Crystal, Method, D_ZFS [MHz]
"diamond NV⁻ (cap Ge, ε = (−1.4, +0.4, +1)%)", "PBE (216 sites)", 2232